Simulation summary

Ti-Pd-Zn compound TiPd4Zn5 in P4/mmm, No. 123
functional: r²SCAN
net magnetic moment: 0.00 μB per atom

BaAg5S4 in P-1
functional: r2SCAN+rVV10
net magnetic moment: 0.07 μB per atom

Y-Co-Cu compound Y6CoCu5 in Immm, No. 71
functional: r²SCAN
net magnetic moment: 0.00 μB per atom

lanthanum zinc germanide (La3Zn2Ge3) in Cmcm, No. 63
functional: r²SCAN
net magnetic moment: 0.11 μB per atom

sodium lithium plutonium bromide (NaLiPu2Br8) in P2/m, No. 10
functional: r2SCAN+U
net magnetic moment: 0.00 μB per atom

nickel palladium fluoride (NiPd2F9) in P321, No. 150
functional: r2SCAN+U
net magnetic moment: 0.08 μB per atom

AgPu(SO4)2 in C2/m, No. 12
functional: r2SCAN+U
net magnetic moment: 0.42 μB per atom

Y2W4Ni3C3 in C2/c
functional: r²SCAN
net magnetic moment: 0.11 μB per atom